DFT results

Ag3SbSe3Te in R3m
functional: PBEsol
volume: 33.5 Å3/atom

ScCoFeGe2(100) surface in I-4m2, no. 119, t_film = 3.9 Å
functional: SevenNet-l3i5 (machine-learned potential)
E_surf: 1.44 J/m²

ordered Hf0.75Zr0.25S2, substitutional Te impurity at the S site (Te_S) (next to 2 Hf and 1 Zr) in a sheet, sublattice concentration 1/24
functional: HSE06
IP: 6.77 eV

ordered Mg0.8Zn0.2In(101) surface in P4/mmm, no. 123, t_film = 9.4 Å
functional: HISS
calculated band gap: 0.00 eV

Ca2GaAl2(010) surface in C2/m, no. 12, t_film = 8.9 Å
functional: HSE03
calculated band gap: 0.00 eV

Mg3YSc3 in P63/m
functional: PBEsol
C33: 94.79 GPa
C44: 16.11 GPa
νH: 0.355
longitudinal wave velocity of the polycrystalline aggregate: 4.776 km s⁻¹
transverse wave speed cT in a polycrystalline solid: 2.262 km s⁻¹
elastic-constant Debye temperature TD: 261.7 K

Ti6PtGe2(10-10) surface in P-62m, no. 189, t_film = 12.4 Å
functional: HSE06
E_vac − EF: 4.15 eV

Al2BP3 in Imm2, (100) surface, 5.4 Å film
functional: PBEsol
E_surf: 1.08 J/m²

Ga5N2P2As in Imm2, no. 44
functional: r2SCAN+SOC
hole effective mass (harmonic mean over directions): 0.211 m0

Ca2MgPAs in Cmc21, no. 36
functional: TASK
hole effective mass (harmonic mean over directions): 1.120 m0

WMo3Cu2Al10 in Cmmm, no. 65, neutral Cu on the Mo site (Cu_Mo) (next to 12 Al), 32-atom supercell
functional: r2SCAN+SOC
average DOS within approximately ±0.4 eV of the Fermi level: 0.205 states/eV per atom

lanthanum aluminum germanide in P63/mmc, no. 194, neutral vacant La site (Va_La) (site 2 of 2), 48-atom supercell
functional: r2SCAN
average DOS within approximately ±0.4 eV of the Fermi level: 0.298 states/eV per atom

SnAt2 in C2/m, no. 12
functional: r2SCAN+rVV10
bulk modulus B: 16 GPa

YCuSTe(010) surface in P21/c, no. 14, t_film = 3.7 Å
functional: HSE06
E_surf: 0.57 J/m²

silver(III) oxide in Fdd2, no. 43
functional: HSE06
calculated largest energy gap near the Fermi level: 1.979 eV
calculated HOMO-LUMO gap: 1.979 eV

BaPtAl2(001) surface in Cmcm, no. 63, t_film = 14.6 Å
functional: HSE12s
calculated band gap: 0.00 eV

YCu4Al2(101) surface in I4/mmm, no. 139, t_film = 7.9 Å
functional: HSE06
remark: doubtful: it includes the strain energy of another functional's geometry
E_surf: 1.49 J/m²

Zr4NiCu in P4/mcc, no. 124, neutral Cu on the Zr site (Cu_Zr), 24-atom supercell
functional: BEEF-vdW
average DOS within approximately ±0.4 eV of the Fermi level: 1.151 states/eV per atom

Sc6As4TeS in C2/m, no. 12
functional: PET-MAD-S 1.6 (machine-learned potential)
bulk modulus B: 80 GPa

Ag3Al5 in P4/mmm, no. 123
functional: PET-OMat-S (machine-learned potential)
volume: 16.9 Å3/atom

Zr2NiGe2(010) surface in C2/m, no. 12, t_film = 7.9 Å
functional: SG4
average DOS within approximately ±0.2 eV of the Fermi level: 0.795 states/eV per atom

Ba3Sr3Ir3AlGa2 in Cm, no. 8
functional: PET-OMat-S (machine-learned potential)
E_form: -0.42 eV atom⁻¹

HgAsP in R3m, no. 160
functional: MACE-MPA-0+D3(BJ) (machine-learned potential)
wavenumber of the lowest-lying optical phonon at the Brillouin zone centre (negative if imaginary): 17.12 1/cm

FeCo2NiB4 in Pm, no. 6, substitutional Ga impurity at the B site (Ga_B) (site 3 of 4), sublattice concentration 1/16
functional: PBEsol
substitutional energy: 2.82 eV

thallium(I) chloride in Fm-3m, no. 225
functional: sX-LDA
calculated band gap: 2.78 eV
lab value: TlCl (CsCl structure, Pm-3m): band gap = 3.25 eV (4.2 K, indirect, X6+ to R6-)

TiIrCo4 in F-43m
functional: revTPSS
remark: doubtful
magnetization M: 1.04 Bohr magnetons per atom

strontium thioaluminate in Cccm, no. 66, neutral O interstitial (O_i), vs. pure elements, 28 atoms/cell
functional: vdW-DF2
remark: doubtful: it includes the strain energy of another functional's geometry
energy of formation: -1.23 eV

Ta6Nb in C2/m, no. 12
functional: PBEsol
average DOS within approximately ±0.2 eV of the Fermi level: 1.337 states/eV per atom

FeNi4Zn3 in P4/mmm, no. 123, substitutional Pt impurity at the Ni site (Pt_Ni) (next to 4 Ni and 8 Zn), with 12.5% platinum
functional: PBEsol+DMFT
maximum dynamically screened moment of a d shell in the paramagnetic state: 2.354 Bohr magnetons
maximum short-time (τ = 0) d-shell moment: 2.650 Bohr magnetons

Cd4FeOSe4(100) surface in I-4, no. 82, t_film = 4.5 Å
functional: r2SCAN
E_surf: 0.58 J/m²

SrMn2Sb2 in P-3m1, no. 164, substitutional S impurity at the Sb site (S_Sb), sublattice concentration 1/12
functional: r2SCAN
calculated largest energy gap near the Fermi level: 0.311 eV
calculated HOMO-LUMO gap: 0.000 eV

Rb5H3Cl2 in C2/m, no. 12, neutral vacant Cl site (Va_Cl), 30-atom supercell
functional: r2SCAN
total magnetic moment per cell: 1 Bohr magnetons
maximum spin magnetic moment on a single atom: 0.015 Bohr magnetons